Calculated properties

## thermal atomic layer deposition of nickel on Ni(111) from Ni(Me-amd)2, O₃ and H₂ dosed in that order, doses: 10 Pa for 2 s then 100 Pa for 10 s then 100 Pa for 10 s, with 5 s purges, Me-amd: N,N'-dimethylacetamidinate
a mean-field microkinetic model on optB88-vdW//rev-vdW-DF2 (worse than guessing on published processes) results
remark: this model missed its lab check; the model has no sink for the precursor's carbon, so any that stays limits growth; self-limited growth
net Ni gain per ALD cycle at a substrate temperature of 200 °C: 0.85 atoms/nm²
net Ni gain per ALD cycle at a substrate temperature of 300 °C: 1.5 atoms/nm²
net Ni gain per ALD cycle at a substrate temperature of 400 °C: 2.4 atoms/nm²

## reactant complex of the gas-phase abstraction Rh(MeCp)(chd) + NH2 → Rh(cyclo[CH2CHCHCHCHCH])(MeCp) + NH3, doublet; chd: 1,3-cyclohexadiene
ωB97M-V//ωB97X-D3(BJ) results
remark: not checked against measurements
ΔH_298 with respect to the isolated reactants: -89.2 kJ/mol

## a-InGaO (In:Ga = 1:2), O atom (of a hydroxyl; neighbours Ga at 1.97 Å (which has 4 O), In at 2.21 Å (6 O), In at 2.42 Å (6 O); H at 0.995 Å; 1.0 Å from the defect) at interstitial H (charge +1; as a hydroxyl; nearest metals Ga at 2.3 Å, In at 2.6 Å, In at 2.6 Å, Ga at 2.7 Å and Ga at 2.7 Å), broadening = 1 eV, energy calibrated to expt. ZnO peak
LAK with a full core hole on r²SCAN geometries results
remark: such values missed their lab check; a learned potential made the glass
O K-edge absorption onset at a cross section of 0.25 Mb: 533.83 eV
centre of gravity of the oxygen K-edge X-ray absorption spectrum over 528–548 eV: 539.51 eV
photon energy of the 1st of 2 absorption maxima at the oxygen K edge: 537.5 eV
energy of the 2nd of 2 peaks in the O K-edge XANES: 539.1 eV

## 2H-AlN, silicon on the aluminum site paired with a vacancy on the nitrogen sublattice, charge +1, spin 1/2, about Cs symmetry, nucleus: N with 1 Si at 1.80 Å and 3 Al at 1.91 to 1.94 Å, 1.8 Å from the atom with the most spin
r²SCAN on HSE06 geometries results
¹⁴N NQCC: 0.96 MHz
Voronoi atomic spin population ρ: 0.050 electrons

## BP (F-43m) with S on 1.56% of the P sites (6.7×10²⁰ cm⁻³), periodic array of neutral dopants, at the undoped r2SCAN lattice, no spin-orbit coupling
r²SCAN results
remark: not checked against measurements
host-core-aligned shift of the valence band maximum (VBM) with doping: -0.038 eV
unfolded spectral weight of the valence band maximum: 99 %
S character at the top of the valence band: 0.4 %
ΔE_C on doping (host-core aligned): -0.057 eV
Bloch spectral weight of the CB edge: 98 %
S character of the CBM: 2.6 %

## clean TiN(100), surface Ti atom (bonded to 5 N, and to F of the adsorbate; 0.1 Å below the adsorbate-free surface's top heavy atom; one of 2 alike) beside intact adsorbed CH2F2, adsorption density 0.86 nm⁻²
r²SCAN ΔSCF on r²SCAN+rVV10 geometries results
remark: its lab check passed, but had no case like this
Ti 2p3/2 CLS relative to the substrate component: 0.09 eV
initial-state contribution to the substrate-referenced titanium 2p3/2 binding-energy shift: 0.16 eV
final-state component of the Ti 2p3/2 CLS (referenced to the substrate line): -0.07 eV

## N₂H₄* → 2 NH₂* on NH-precovered Rh(211) (9.4 NH/nm²), in-plane cell area 1.07 nm²
rev-vdW-DF2 results
remark: the barrier may be too high, as the path starts above the reactants' lowest state; the layer rearranges into a higher form than its reference, and a lower one may exist
breaking N–N bond length in the transition state: 1.91 Å
ν_imag of the transition state (magnitude, slab frozen): 324 cm⁻¹
Q_ads^TS (Bader, net): -0.12 e
ZPE difference between transition state and initial state: -0.12 eV

## a-In–Ga–Zn–O with cation ratio In:Ga:Zn = 1:3:6, O atom (neighbours Zn at 1.97 Å (which has 4 O), Zn at 1.98 Å (3 O), Zn at 2.03 Å (4 O), In at 2.14 Å (3 O); 3.14 Å from the defect) at an O vacancy holding one H (charge 0; as H on metal; the missing O was bonded to 4 Zn; nearest metals Zn at 1.8 Å, Zn at 2.2 Å, Zn at 2.8 Å, Zn at 2.9 Å and In at 3.4 Å)
r²SCAN results
remark: not checked against measurements; a learned potential made the glass; it may ionize in a larger cell; this form is never the stable one in HSE06
isotropic component of the ¹⁷O hyperfine tensor: -123 MHz
smallest-magnitude ¹⁷O A-tensor principal component: -107 MHz
principal ¹⁷O hyperfine coupling constant of intermediate magnitude: -107 MHz
¹⁷O HFC tensor principal value of greatest magnitude: -154 MHz

## otherwise uncovered (101̄0) surface of GaN, reaction H* + H* → H2(g) (recombinative desorption) at two bonded surface atoms (In-H and N-H), A = 1.32 nm² per surface cell
r²SCAN+rVV10 results
remark: not checked against measurements
net reaction energy to the desorbed, separated products: 2.27 eV

## TaN (space group P-62m), Cr migration by the vacancy mechanism, on Ta's site, paired with a vacancy of Ta
RPBE on r²SCAN geometries results
remark: not checked against measurements; may not be converged with the cell's size
E_b(solute–vacancy), with E_b > 0 for attraction: -0.11 eV

## surface-fluorinated α-Al₂O₃(0001), 10.2 F nm⁻², ligand transfer F* + GeCl4 → Cl* + GeFCl3, which hands Cl to a top Al atom (originally bonded to 2 O and 2 F), surface area of 1.37 nm² per cell
RPBE//r²SCAN+rVV10 results
remark: r2SCAN+rVV10 missed its lab check on barriers; a more strongly bound state lies off this path; the starting site has a lower form
overall barrier including desorption (largest rise from any state to a later one): 0.99 eV

## breaking of the Si-Ge bond in a cluster model of SiGe, Si(GeH₃)(SiH₃)(OH)-GeH₃, on reaction with F⁻ in the aqueous phase, associative pathway, 3 additional explicit waters, etchant concentration 1 mol/L
r²SCAN-D4/SMD//B3LYP-D4 results
remark: this method missed its lab check; ωB97M-V's barriers for Ge and SiGe are far above those from measured etch rates
Gibbs energy of activation at 25 °C taken as the largest increase from the reactants or any preceding minimum: 41.8 kJ/mol
common logarithm of the transition-state theory (TST) rate per bond per second in 1 molar etchant at 25 °C: 5.5

## Cu_Ti defect 1.1 Å beneath the Si/Ti-terminated (0001) surface of Ti₅Si₃
r²SCAN+rVV10 on rescaled rev-vdW-DF2 geometries results
remark: the same calculation in rev-vdW-DF2 missed its lab check on pure metals; the slab may have a lower magnetic state
energy to replace one titanium atom with copper using the elemental solids as reservoirs: 2.00 eV
ΔE_seg (this site minus the equivalent site at 3.8 Å depth): 0.44 eV

## 1,3-C6H8 on C₆H₆-precovered Mo(110) (1.7 nm⁻²), 1.75 nm² cell, chd: 1,3-cyclohexadiene
rev-vdW-DF2 results
shortest C–Mo bond length between adsorbate and surface: 2.17 Å
shortest H–Mo bond length between adsorbate and surface: 2.14 Å
longest carbon-carbon bond length in the adsorbate: 1.54 Å

## 4H-SiC, boron on the silicon site paired with carbon on the silicon site, 4H polytype, charge 0, C1 symmetry, local vibrational mode: the 4th highest of 5 found about its light atoms, in a phonon gap
r²SCAN results
remark: its lab check passed, but had no case like this; further local modes may be missing
¹²C→¹³C isotope shift of the harmonic frequency for the defect's C atom: -3.1 cm⁻¹

## gaseous GeClI, name: chloroiodogermylene
binary-encounter-Bethe (BEB) theory on G0W0 levels//ωB97X-D3(BJ) results
remark: not checked against measurements
Maxwellian-averaged ionization rate coefficient at an electron temperature of 2 eV: 6.1e-16 m³/s
Maxwellian-averaged ionization rate coefficient at an electron temperature of 3 eV: 4.5e-15 m³/s
Maxwellian-averaged ionization rate coefficient at an electron temperature of 5 eV: 2.6e-14 m³/s
Maxwellian-averaged ionization rate coefficient at an electron temperature of 10 eV: 1.1e-13 m³/s